Calculated properties

When the ligand transfer F* + BCl3 → Cl* + BFCl2, which hands Cl to a top Mg atom (originally bonded to 5 F) on (110) MgF<sub>2</sub> surface (1.58 nm² slab cell) is calculated with HSE06-D3(BJ)//r²SCAN+rVV10 (remark: not checked against measurements; the ligand ends on another atom), the reaction energy from the most strongly bound state found to the separated products is 0.97 eV.
We ran rev-vdW-DF2 on the reaction Hf(MeCp)2(CH3)* → Hf(MeCp)(CH3)* + (MeCp)* on Si-terminated HfSi(210) (axes b < c < a) (remark: this method puts whole depositions too far uphill) and found that its reaction energy relative to isolated adsorbed species, without coadsorbate interactions is -0.48 eV.
When the reaction Co(tmeda)(C2H4)* → Co(tmeda)* + C2H4* on Co(0001) (tmeda: tetramethylethylenediamine) is calculated with r²SCAN+rVV10//rev-vdW-DF2 (remark: this method puts whole depositions too far uphill; its magnetic state may differ from rev-vdW-DF2's), the reaction energy relative to isolated adsorbed species, without coadsorbate interactions is -0.63 eV.
We ran optB88-vdW//rev-vdW-DF2 on the reaction Al(C2H5)3Br* → Al(C2H5)3* + Br* on Al-terminated D023-ZrAl3(110) (remark: this method puts whole depositions too far uphill) and found that its reaction energy relative to isolated adsorbed species, without coadsorbate interactions is -0.42 eV.
When the ligand transfer F* + Hhfac → hfac* + HF, which hands hfac to a top Si atom (originally bonded to 3 N and 1 F) on F/NH-terminated β-Si<sub>3</sub>N<sub>4</sub>(0001) (6.0 F/nm², 6.0 NH/nm²) (1.50 nm² slab cell) is calculated with rev-vdW-DF2//r²SCAN+rVV10 (remark: not checked against measurements; the product has a lower form), the E<sub>rxn</sub>, isolated reactants to isolated products is 1.05 eV and the energy of the desorbed gaseous product relative to its adsorbed state is 0.54 eV.
We ran optB88-vdW//rev-vdW-DF2 on HfHCl<sub>2</sub>* → HfHCl* + Cl* on Hf/N-terminated HfN(100) (remark: this method puts whole depositions too far uphill) and found that its reaction energy relative to isolated adsorbed species, without coadsorbate interactions is 0.24 eV.
We ran optB88-vdW//rev-vdW-DF2 on Cl loss from adsorbed SiH<sub>2</sub>Cl<sub>2</sub> to give SiH<sub>2</sub>Cl* and Cl* on the Co/Si termination of CoSi(100) in the presence of preadsorbed Si (13.7 atoms nm⁻²) (slab cell with a surface area of 1.17 nm²) (remark: not checked against measurements) and found that its reaction energy relative to isolated adsorbed species, without coadsorbate interactions is -1.06 eV.
We ran rev-vdW-DF2 on dissociation of adsorbed CH<sub>2</sub>CHNCH into CHCHNCH* and H* on Al-terminated NiAl(100) (remark: not checked against measurements) and found that its reaction energy relative to isolated adsorbed species, without coadsorbate interactions is -0.27 eV.
We ran r²SCAN+rVV10 on the reaction Si-H + CH3OH → Si-OCH3 + H2 of one molecule with one Si-H bond in a-SiC:H (42 at.% H, Si<sub>40</sub>C<sub>44</sub>H<sub>60</sub>) (for a 1.48 Å Si–H bond picked as representative, Si environment 1 H + 1 C + 2 Si, leaving H attached to 1 Si) (remark: this method missed its lab check on reaction energies; the glass is a bond-switching model) and found that its reaction energy E<sub>rxn</sub> (w.r.t. the isolated molecule and bare glass, by-product outgassed, negative if downhill) is 0.25 eV.
We ran rev-vdW-DF2 on the reaction SiHBr3* → SiBr3* + H* on Si-terminated ZrSi2(021) (axes c < a < b) (remark: not checked against measurements) and found that its reaction energy relative to isolated adsorbed species, without coadsorbate interactions is -1.35 eV.
When the reaction Zr-O + HBr → Zr-Br + H-O of one molecule with one Zr-O bond in ZrO2 in non-crystalline form (at one representative 2.38 Å Zr–O bond, attacked Zr coordinated by 6 O, leaving O by 4 Zr at 86°, 92° and 92° to that bond) is calculated with PBE0-D3(BJ) on r²SCAN+rVV10 geometries (remark: the same calculation in r2SCAN+rVV10 missed its lab check on reaction energies; a learned potential made the glass; other bonds change too; the search is unsure in glasses with a metal; the molecule falls apart with no barrier), the product-state energy with the free molecule plus empty glass as the zero of energy (negative = more stable) is 1.55 eV.
We ran rev-vdW-DF2 on HCOOH(ads) → HCOO(ads) + H(ads) on acetylacetonate-covered Mo(321) (1.8 ligands/nm²) (1.67 nm² cell, acac: acetylacetonate) (remark: not checked against measurements; the layer has a lower arrangement that the search missed) and found that its reaction energy relative to isolated adsorbed species, without coadsorbate interactions is -1.63 eV.
We ran rev-vdW-DF2//r²SCAN+rVV10 on the reaction CH3* + H* → CH4(g) (recombinative desorption) at two bonded surface atoms (In-CH3 and N-H) on otherwise clean InN(11-20) (1.40 nm² cell) (remark: not checked against measurements; the surface rearranged as it relaxed) and found that its energy change of reaction, final state = separated products is 0.90 eV, its E<sub>rxn</sub>, adsorbed final state, no desorption is 0.71 eV and its energy needed to release the adsorbed product into the gas phase is 0.20 eV.
We ran rev-vdW-DF2//r²SCAN+rVV10 on the reaction Ga(C2H5)2* → GaC2H5* + H* + C2H4(g) (β-hydride elimination; the group's β H atom goes to a surface As atom that is two bonds from its site) at a threefold atom at the trench's edge and the dimer atom that it bears (Ga-H and As-Ga(C2H5)2) on otherwise clean GaAs(001)-β2(2×4) (2.55 nm² cell) (remark: not checked against measurements; the initial surface has a lower form) and found that its energy change of reaction, final state = separated products is 1.97 eV and its E<sub>rxn</sub>, adsorbed final state, no desorption is 1.59 eV.
When the reaction Ru(Me-amd)2(CO)2* → Ru(Me-amd)(CO)2* + Me-amd* on Ru(0001) (Me-amd: N,N'-dimethylacetamidinate) is calculated with r²SCAN+rVV10//rev-vdW-DF2 (remark: this method puts whole depositions too far uphill; a ligand is bound by another atom than usual), the reaction energy relative to isolated adsorbed species, without coadsorbate interactions is -0.61 eV.
When the ligand transfer F* + TiCl4 → Cl* + TiFCl3, which hands Cl to the added Zr atom (originally bonded to 6 F; already with 2 Cl in place of as many F) on β-ZrF<sub>4</sub>(100) slab with one ZrF<sub>4</sub> unit added (1.54 nm² slab cell) is calculated with RPBE//r²SCAN+rVV10 (remark: not checked against measurements; other bonds change too), the E<sub>rxn</sub>, isolated reactants to isolated products is 0.25 eV and the energy of the desorbed gaseous product relative to its adsorbed state is -0.68 eV.
When the reaction of adsorbed AlH<sub>3</sub> with adsorbed CuCl to form adsorbed AlH<sub>3</sub>Cl and an adsorbed copper atom on Al/Cu-terminated θ-CuAl<sub>2</sub>(101) is calculated with r²SCAN+rVV10//rev-vdW-DF2 (remark: this method puts whole depositions too far uphill), the reaction energy relative to isolated adsorbed species, without coadsorbate interactions is 0.02 eV.
When the reaction PH2C(CH3)3(g) → PH2* + C(CH3)3* (dissociative adsorption; PH2 goes to the Si rest atom and C(CH3)3 to the Si adatom) at an adatom and the nearest rest atom (bare Si and bare Si) on clean Si(111)-2×2 with adatoms (1.54 nm² cell) is calculated with RPBE//r²SCAN+rVV10 (remark: not checked against measurements), the ΔE<sub>rxn</sub> from the separated reactants to the product is -1.55 eV.
We ran rev-vdW-DF2//r²SCAN+rVV10 on the reaction O-H* + SiH3(NiPr2) → O-SiH3* + HNiPr2 (first ligand exchange) on hydroxylated rutile SnO<sub>2</sub>(110) with 4.7 terminal OH and 4.7 bridging OH per nm² (in-plane supercell area 1.29 nm²) (remark: not checked against measurements; other bonds change too; sensitive to the slab's thickness) and found that its energy of reaction between isolated reactants and isolated products is -0.61 eV.
When *AlH(CH<sub>3</sub>)<sub>2</sub>Cl + *Cu → *Al(CH<sub>3</sub>)<sub>2</sub>Cl + *CuH on CuAl(001) (η2, Al/Cu-terminated, cell axes b < c < a) is calculated with RPBE//rev-vdW-DF2 (remark: this method puts whole depositions too far uphill), the reaction energy relative to isolated adsorbed species, without coadsorbate interactions is -0.37 eV.
We ran rev-vdW-DF2//r²SCAN+rVV10 on the reaction O-GaEt2* + H2O → O-GaEt(OH)* + C2H6 (co-reactant's ligand exchange; following O-H* + GaEt3 → O-GaEt2* + C2H6; the grafted Ga is bonded to one O and one OH of the surface) on hydroxylated α-Al<sub>2</sub>O<sub>3</sub>(0001) slab carrying 15.3 bridging OH groups per square nanometre (A<sub>cell</sub> = 1.37 nm²) (remark: not checked against measurements) and found that its E(separated products) − E(separated reactants) is -1.13 eV, its energy of the adsorbed products relative to the separated reactants, prior to desorption is -1.34 eV and its energy change on desorption of the product molecule (adsorbed → gas) is 0.22 eV.
When the reaction O-H* + TiCl4 → O-TiCl3* + HCl (first ligand exchange) on hydroxylated h-La<sub>2</sub>O<sub>3</sub>(0001) with 10.0 OH/nm² (in-plane supercell area 1.20 nm²) is calculated with RPBE//r²SCAN+rVV10 (remark: not checked against measurements), the energy of reaction between isolated reactants and isolated products is -0.86 eV, the reaction energy at the most stable site found, from separated reactants to separated products is -0.97 eV, the ΔE<sub>rxn</sub> from the separated reactants to the adsorbed products, prior to desorption is -0.89 eV and the energy needed to release the adsorbed product into the gas phase is 0.03 eV.
We ran RPBE//rev-vdW-DF2 on splitting of Co(CH<sub>2</sub>CHCH<sub>2</sub>)(CO)<sub>3</sub>* into Co(CH<sub>2</sub>CHCH<sub>2</sub>)(CO)<sub>2</sub>* + CO* on the mixed cobalt/silicon-terminated CoSi<sub>2</sub>(110) surface (remark: this method puts whole depositions too far uphill; an adsorbed state has a lower form, perhaps behind a barrier) and found that its reaction energy relative to isolated adsorbed species, without coadsorbate interactions is -2.10 eV.
When the reaction S-S + H2O → S-OH + H-S of one molecule with one S-S bond in GeS<sub>2</sub> in non-crystalline form (at one typical 2.06 Å bond, attacked S bonded to 1 S and 1 Ge, leaving S bonded to 1 S and 1 Ge at 102° to the bond) is calculated with r²SCAN+rVV10 (remark: this method missed its lab check on reaction energies; a learned potential made the glass), the product-state energy with the free molecule plus empty glass as the zero of energy (negative = more stable) is 0.62 eV.